r²SCAN+D4 run on rhombohedral Al₈C₃N₄ [R-3m], F_N defect (site 2 of 2), 1 out of 12 finished: mean density of states in a window of roughly ±0.4 eV centred on E_F = 0.079 states/eV per atom
GGA-PBEsol run on tetragonal intermetallic TaV₄Mo₅ [P4/mmm] finished: formation enthalpy = -0.12 eV per atom
HSE run on monoclinic zirconium tantalum carbide Zr₄Ta₂C₅ [C2/m] (remark: doubtful: it includes the strain energy of another functional's geometry) finished: formation enthalpy = -0.97 eV per atom
r²SCAN run on hexagonal Zn₃STe₂ [P6₃mc], S_Te⁰ defect (site 1 of 2), periodic cell with 36 atoms finished: calculated maximum gap around the Fermi energy = 0.835 eV, calculated occupied-unoccupied gap = 0.835 eV
WC run on cubic Mg₂NH [Fd-3m] (remark: doubtful: it includes the strain energy of another functional's geometry) finished: formation enthalpy = -0.59 eV per atom
evGW@r²SCAN run on orthorhombic zinc metagermanate [Pnma] finished: calculated energy gap = 4.89 eV
r²SCAN run on (100) monoclinic In₂PSb surface [C2], 4.4 Å thin film finished: calculated energy gap = 1.73 eV
r²SCAN run on monoclinic potassium lead hafnium selenide K₂PbHfSe₄ [P2/m], V_Pb⁰ defect, 32-atom supercell, referenced to the pure elements finished: formation enthalpy = 2.86 eV
r²SCAN run on tetragonal BaSrAg₂Te₂F₂ [P4mm], Pb_Sr defect, 1 out of 4 finished: energy of substitution = 4.08 eV
r²SCAN+D3(BJ)-ATM run on (11-20) rhombohedral YScCS surface [R3m], 8.9 Å thin film finished: surface energy per unit area = 1.96 J m⁻²
SG4 run on (10-10) hexagonal intermetallic RuIr₃ surface [P6₃/mmc], 9.4 Å thin film (remark: doubtful: it includes the strain energy of another functional's geometry) finished: surface energy per unit area = 3.07 J m⁻²
HSE12s run on (010) double perovskite Y₂CoMnO₆ surface, 11.1 Å thin film finished: calculated energy gap = 1.94 eV
r²SCAN run on orthorhombic intermetallic CoNi₂RuCu₃ [Imm2] finished: net magnetic moment μ = 0.53 μ_B/atom
HSE run on intermetallic Ti₂WRh, (110) surface slab, about 9 Å thick, with hafnium in place of the outermost titanium finished: mean density of states in a window of roughly ±0.2 eV centred on E_F = 0.689 states/eV per atom
r²SCAN+SOC run on (001) orthorhombic titanium arsenide Ti₂As surface [Pnma], 4.1 Å thin film finished: electron work function = 4.05 eV
AM05 run on (0001) rhombohedral trimanganese dinitride surface [R-3c], 6.8 Å thin film finished: net magnetic moment μ = 0.99 μ_B/atom